First-principles data

DFT-HSE06 gives triclinic Zn8InGa3Mg4 (space group No. 2) a ΔH_f of 0.00 eV per atom.
DFT-HSE06 predicts that a neutral sulfur vacancy (VS) (site 4 of 6) in rhombohedral Zn7S6Te (space group No. 160) (42-atom cell, from the pure elements) (remark: doubtful: it includes the strain energy of another functional's geometry) has an E_f of 3.95 eV.